Calculated properties

amorphous InGaZnO4, Zn atom (bonded to 4 O; 2.82 Å from the defect) at an O vacancy (charge 0; the missing O was bonded to 1 In, 1 Ga and 1 Zn; nearest metals In at 1.4 Å, Ga at 1.6 Å, Zn at 2.3 Å, Zn at 2.8 Å and Zn at 3.0 Å) | LAK on r2SCAN geometries (remark: such values missed their lab check; a learned potential made the glass) | ⁶⁷Zn quadrupolar coupling constant C_Q -14.3 MHz
OH-terminated amorphous SiO2 (4.1 OH nm⁻²), reaction O-H* + Si(OH)(OtBu)3 → O-Si(OtBu)3* + H2O (Si(OH)(OtBu)3 = tris(tert-butoxy)(hydroxy)silane), A = 1.45 nm², P = 10 Pa | transition-state theory on r2SCAN+rVV10 (remark: this method missed its lab check on sticking probabilities; one patch of a glass that a learned potential made; the slab has a lower form; with estimated vibrations) | log10 of the prefactor of the reaction from the adsorbed state in s⁻¹ at 250 °C 12.6 | log k (base 10, k in s⁻¹) for the surface reaction from the adsorbed state at 250 °C -2.5